First-principles data

According to r2SCAN+rVV10, amorphous IZO (In:Zn = 84:16) (remark: a learned potential made the glass; this method failed its lab check; its conductivities tend to be low) has a Allen-Feldman thermal conductivity (100 K) of 0.455 W/(m K), a Allen-Feldman thermal conductivity (150 K) of 0.592 W/(m K), a Allen-Feldman thermal conductivity (200 K) of 0.685 W/(m K), a Allen-Feldman thermal conductivity (250 K) of 0.748 W/(m K), a Allen-Feldman thermal conductivity (400 K) of 0.842 W/(m K) and a Allen-Feldman thermal conductivity (500 K) of 0.869 W/(m K).
At the r2SCAN+rVV10 level, amorphous Ti/Al-doped SiO2 (13 cation % Ti and 8 cation % Al) (remark: a learned potential made the glass; this method failed its lab check; its conductivities tend to be low) shows a Allen-Feldman thermal conductivity (600 K) of 1.10 W/(m K).
At the r2SCAN+rVV10 level, amorphous Si:H (7 at.% H, 2.303 g/cm3) (remark: a learned potential made the glass; this method failed its lab check; its conductivities tend to be low) shows a Allen-Feldman thermal conductivity (600 K) of 0.777 W/(m K).
At the r2SCAN+rVV10 level, amorphous ZTO (Zn:Sn = 51:49) (remark: a learned potential made the glass; this method failed its lab check; its conductivities tend to be low) shows a Allen-Feldman thermal conductivity (600 K) of 0.932 W/(m K).
According to r2SCAN+rVV10, amorphous B0.197C0.803:H (24 at.% H, 2.814 g/cm3) (remark: a learned potential made the glass; the glass is under strong stress; this method failed its lab check; its conductivities tend to be low) has a Allen-Feldman thermal conductivity (100 K) of 0.441 W/(m K), a Allen-Feldman thermal conductivity (150 K) of 0.840 W/(m K), a Allen-Feldman thermal conductivity (200 K) of 1.25 W/(m K), a Allen-Feldman thermal conductivity (250 K) of 1.62 W/(m K), a Allen-Feldman thermal conductivity (400 K) of 2.43 W/(m K) and a Allen-Feldman thermal conductivity (500 K) of 2.76 W/(m K).
At the r2SCAN+rVV10 level, amorphous C35H34Si31 at 2.326 g/cm³ (remark: a learned potential made the glass; this method failed its lab check; its conductivities tend to be low) shows a Allen-Feldman thermal conductivity (600 K) of 1.18 W/(m K).
According to r2SCAN+rVV10, amorphous Si0.455C0.545:H (23 at.% H, 2.383 g/cm3) (remark: a learned potential made the glass; this method failed its lab check; its conductivities tend to be low) has a Allen-Feldman thermal conductivity (600 K) of 1.25 W/(m K).
At the r2SCAN+rVV10 level, amorphous In76Si24 oxide (remark: a learned potential made the glass; this method failed its lab check; its conductivities tend to be low) shows a Allen-Feldman thermal conductivity (600 K) of 0.745 W/(m K).
According to r2SCAN+rVV10, amorphous arsenic-tellurium-selenium (32 at.% As, 29 at.% Te and 39 at.% Se) (remark: a learned potential made the glass; this method failed its lab check; its conductivities tend to be low) has a Allen-Feldman thermal conductivity (100 K) of 0.126 W/(m K), a Allen-Feldman thermal conductivity (150 K) of 0.132 W/(m K), a Allen-Feldman thermal conductivity (200 K) of 0.134 W/(m K), a Allen-Feldman thermal conductivity (250 K) of 0.135 W/(m K), a Allen-Feldman thermal conductivity (400 K) of 0.136 W/(m K) and a Allen-Feldman thermal conductivity (500 K) of 0.137 W/(m K).
According to r2SCAN+rVV10, amorphous Hf-La-O (cation ratio Hf:La = 51:49) (remark: a learned potential made the glass; this method failed its lab check; its conductivities tend to be low) has a Allen-Feldman thermal conductivity (600 K) of 0.864 W/(m K).
According to r2SCAN+rVV10, amorphous In42Zn33Sn25 oxide (remark: a learned potential made the glass; this method failed its lab check; its conductivities tend to be low) has a Allen-Feldman thermal conductivity (100 K) of 0.457 W/(m K), a Allen-Feldman thermal conductivity (150 K) of 0.598 W/(m K), a Allen-Feldman thermal conductivity (200 K) of 0.694 W/(m K), a Allen-Feldman thermal conductivity (250 K) of 0.759 W/(m K), a Allen-Feldman thermal conductivity (400 K) of 0.857 W/(m K) and a Allen-Feldman thermal conductivity (500 K) of 0.886 W/(m K).
According to r2SCAN+rVV10, amorphous germanium-antimony-tellurium (6 at.% Ge, 6 at.% Sb and 88 at.% Te) (remark: a learned potential made the glass; this method failed its lab check; its conductivities tend to be low) has a Allen-Feldman thermal conductivity (100 K) of 0.134 W/(m K), a Allen-Feldman thermal conductivity (150 K) of 0.138 W/(m K), a Allen-Feldman thermal conductivity (200 K) of 0.140 W/(m K), a Allen-Feldman thermal conductivity (250 K) of 0.141 W/(m K), a Allen-Feldman thermal conductivity (400 K) of 0.142 W/(m K) and a Allen-Feldman thermal conductivity (500 K) of 0.142 W/(m K).
At the r2SCAN+rVV10 level, amorphous Si-doped In2O3 (17 cation % Si) (remark: a learned potential made the glass; this method failed its lab check; its conductivities tend to be low) shows a Allen-Feldman thermal conductivity (600 K) of 0.791 W/(m K).
At the r2SCAN+rVV10 level, amorphous Bi-W-O (cation ratio Bi:W = 67:33) (remark: a learned potential made the glass; the cells have voids; this method failed its lab check; its conductivities tend to be low) shows a Allen-Feldman thermal conductivity (100 K) of 0.249 W/(m K), a Allen-Feldman thermal conductivity (150 K) of 0.314 W/(m K), a Allen-Feldman thermal conductivity (200 K) of 0.361 W/(m K), a Allen-Feldman thermal conductivity (250 K) of 0.395 W/(m K), a Allen-Feldman thermal conductivity (400 K) of 0.452 W/(m K) and a Allen-Feldman thermal conductivity (500 K) of 0.471 W/(m K).
At the r2SCAN+rVV10 level, amorphous SiC0.45N0.217 (2.200 g/cm3) (remark: a learned potential made the glass; this method failed its lab check; its conductivities tend to be low) shows a Allen-Feldman thermal conductivity (100 K) of 0.369 W/(m K), a Allen-Feldman thermal conductivity (150 K) of 0.535 W/(m K), a Allen-Feldman thermal conductivity (200 K) of 0.642 W/(m K), a Allen-Feldman thermal conductivity (250 K) of 0.711 W/(m K), a Allen-Feldman thermal conductivity (400 K) of 0.813 W/(m K) and a Allen-Feldman thermal conductivity (500 K) of 0.842 W/(m K).
At the r2SCAN+rVV10 level, amorphous germanium-tellurium-selenium (19 at.% Ge, 47 at.% Te and 34 at.% Se) (remark: a learned potential made the glass; this method failed its lab check; its conductivities tend to be low) shows a Allen-Feldman thermal conductivity (100 K) of 0.122 W/(m K), a Allen-Feldman thermal conductivity (150 K) of 0.127 W/(m K), a Allen-Feldman thermal conductivity (200 K) of 0.129 W/(m K), a Allen-Feldman thermal conductivity (250 K) of 0.130 W/(m K), a Allen-Feldman thermal conductivity (400 K) of 0.131 W/(m K) and a Allen-Feldman thermal conductivity (500 K) of 0.131 W/(m K).
At the r2SCAN+rVV10 level, amorphous La-doped HfO2 (12 cation % La) (remark: a learned potential made the glass; this method failed its lab check; its conductivities tend to be low) shows a Allen-Feldman thermal conductivity (600 K) of 0.954 W/(m K).
According to r2SCAN+rVV10, amorphous germanium-arsenic-tellurium-selenium (44 at.% Ge, 8 at.% As, 17 at.% Te and 31 at.% Se) (remark: a learned potential made the glass; this method failed its lab check; its conductivities tend to be low) has a Allen-Feldman thermal conductivity (600 K) of 0.184 W/(m K).
At the r2SCAN+rVV10 level, amorphous Si-K-P-Na-O (cation ratio Si:K:P:Na = 50:30:12:8) (remark: a learned potential made the glass; this method failed its lab check; its conductivities tend to be low) shows a Allen-Feldman thermal conductivity (600 K) of 0.631 W/(m K).
According to r2SCAN+rVV10, amorphous Zr-doped Ga2O3 (17 cation % Zr) (remark: a learned potential made the glass; this method failed its lab check; its conductivities tend to be low) has a Allen-Feldman thermal conductivity (100 K) of 0.496 W/(m K), a Allen-Feldman thermal conductivity (150 K) of 0.676 W/(m K), a Allen-Feldman thermal conductivity (200 K) of 0.797 W/(m K), a Allen-Feldman thermal conductivity (250 K) of 0.881 W/(m K), a Allen-Feldman thermal conductivity (400 K) of 1.01 W/(m K) and a Allen-Feldman thermal conductivity (500 K) of 1.05 W/(m K).
At the r2SCAN+rVV10 level, amorphous SiN0.852 (2.725 g/cm3) (remark: a learned potential made the glass; this method failed its lab check; its conductivities tend to be low) shows a Allen-Feldman thermal conductivity (600 K) of 1.30 W/(m K).
At the r2SCAN+rVV10 level, amorphous ZTO (Zn:Sn = 79:21) (remark: a learned potential made the glass; this method failed its lab check; its conductivities tend to be low) shows a Allen-Feldman thermal conductivity (100 K) of 0.458 W/(m K), a Allen-Feldman thermal conductivity (150 K) of 0.589 W/(m K), a Allen-Feldman thermal conductivity (200 K) of 0.677 W/(m K), a Allen-Feldman thermal conductivity (250 K) of 0.737 W/(m K), a Allen-Feldman thermal conductivity (400 K) of 0.827 W/(m K) and a Allen-Feldman thermal conductivity (500 K) of 0.853 W/(m K).
At the r2SCAN+rVV10 level, amorphous Ti72Ta28 oxide (remark: a learned potential made the glass; this method failed its lab check; its conductivities tend to be low) shows a Allen-Feldman thermal conductivity (100 K) of 0.429 W/(m K), a Allen-Feldman thermal conductivity (150 K) of 0.628 W/(m K), a Allen-Feldman thermal conductivity (200 K) of 0.776 W/(m K), a Allen-Feldman thermal conductivity (250 K) of 0.884 W/(m K), a Allen-Feldman thermal conductivity (400 K) of 1.06 W/(m K) and a Allen-Feldman thermal conductivity (500 K) of 1.12 W/(m K).
According to r2SCAN+rVV10, amorphous Zr25.9Y10.1Si2.7O39.2N22.1 (remark: a learned potential made the glass; this method failed its lab check; its conductivities tend to be low) has a Allen-Feldman thermal conductivity (600 K) of 1.09 W/(m K).